First-principles data

At the r²SCAN+rVV10 level, C8H10ClNO3 in P-1 shows a number of electrons in occupied 2p states per N atom of 3.5, a centroid of the occupied N 2p PDOS (E_VBM = 0) of -6.22 eV, a number of electrons in occupied 3p states per Cl atom of 5.7 and a centroid of the occupied Cl 3p PDOS (E_VBM = 0) of -0.30 eV. According to r²SCAN, HfTi2Ni3PdAs4 in Pm has a number of electrons in occupied 5d states per Hf atom of 3.2, a centroid of the occupied Hf 5d PDOS (EF = 0) of -3.38 eV, a number of electrons in occupied 3d states per Ti atom of 2.9, a centroid of the occupied Ti 3d PDOS (EF = 0) of -2.31 eV, a number of electrons in occupied 3d states per Ni atom of 8.9 and a centroid of the occupied Ni 3d PDOS (EF = 0) of -2.33 eV. At the r²SCAN level, VCr4Ga in C2/m shows a number of electrons in occupied 3d states per V atom of 3.9, a centroid of the occupied V 3d PDOS (EF = 0) of -1.44 eV, a number of electrons in occupied 3d states per Cr atom of 5.1, a centroid of the occupied Cr 3d PDOS (EF = 0) of -1.93 eV, a number of electrons in occupied 4s states per Ga atom of 1.1 and a centroid of the occupied Ga 4s PDOS (EF = 0) of -7.05 eV. According to r²SCAN, MgCdS2 in P1 has a number of electrons in occupied 4d states per Cd atom of 10, a centroid of the occupied Cd 4d PDOS (E_VBM = 0) of -7.37 eV, a number of electrons in occupied 3p states per S atom of 5.3 and a centroid of the occupied S 3p PDOS (E_VBM = 0) of -1.73 eV. At the r²SCAN level, MgCu4Al8 in I4/mmm shows a number of electrons in occupied 3d states per Cu atom of 9.7, a centroid of the occupied Cu 3d PDOS (EF = 0) of -4.40 eV, a number of electrons in occupied 3p states per Al atom of 2.5 and a centroid of the occupied Al 3p PDOS (EF = 0) of -4.44 eV. According to r²SCAN+U, Rb3Np2O5F2 in Cmmm has a number of electrons in occupied 4p states per Rb atom of 5.9, a centroid of the occupied Rb 4p PDOS (E_VBM = 0) of -10.46 eV, a number of electrons in occupied 6d states per Np atom of 1.5, a centroid of the occupied Np 6d PDOS (E_VBM = 0) of -3.74 eV, a number of electrons in occupied 5f states per Np atom of 3.7 and a centroid of the occupied Np 5f PDOS (E_VBM = 0) of -1.23 eV. At the r²SCAN+U level, CsNiAcF6 in Imma shows a number of electrons in occupied 5f states per Ac atom of 0.4, a centroid of the occupied Ac 5f PDOS (E_VBM = 0) of -2.89 eV, a number of electrons in occupied 2p states per F atom of 5.6 and a centroid of the occupied F 2p PDOS (E_VBM = 0) of -2.61 eV. At the r²SCAN level, MnPtGa in P-62m shows a number of electrons in occupied 4p states per Ga atom of 2.5 and a centroid of the occupied Ga 4p PDOS (EF = 0) of -3.92 eV. According to r²SCAN, Cu12ZnAl3 in P4/mmm has a number of electrons in occupied 3d states per Cu atom of 9.8, a centroid of the occupied Cu 3d PDOS (EF = 0) of -3.46 eV, a number of electrons in occupied 3d states per Zn atom of 10, a centroid of the occupied Zn 3d PDOS (EF = 0) of -7.71 eV, a number of electrons in occupied 3p states per Al atom of 2.8 and a centroid of the occupied Al 3p PDOS (EF = 0) of -4.14 eV. At the r²SCAN+rVV10 level, C13H10Br2N2 in C2/c shows a number of electrons in occupied 2p states per C atom of 2.7, a centroid of the occupied C 2p PDOS (E_VBM = 0) of -4.24 eV, a number of electrons in occupied 1s states per H atom of 0.7, a centroid of the occupied H 1s PDOS (E_VBM = 0) of -4.86 eV, a number of electrons in occupied 2p states per N atom of 3.5 and a centroid of the occupied N 2p PDOS (E_VBM = 0) of -2.67 eV. At the r²SCAN level, V12Si3As in Pmmm shows a number of electrons in occupied 3d states per V atom of 4.0, a centroid of the occupied V 3d PDOS (EF = 0) of -1.53 eV, a number of electrons in occupied 3p states per Si atom of 3.2, a centroid of the occupied Si 3p PDOS (EF = 0) of -3.50 eV, a number of electrons in occupied 4s states per As atom of 1.5 and a centroid of the occupied As 4s PDOS (EF = 0) of -12.54 eV. According to r²SCAN, Au2InAl in P21/m has a number of electrons in occupied 5d states per Au atom of 9.6, a centroid of the occupied Au 5d PDOS (EF = 0) of -5.34 eV, a number of electrons in occupied 5s states per In atom of 1.3, a centroid of the occupied In 5s PDOS (EF = 0) of -5.22 eV, a number of electrons in occupied 5p states per In atom of 2.0 and a centroid of the occupied In 5p PDOS (EF = 0) of -3.89 eV.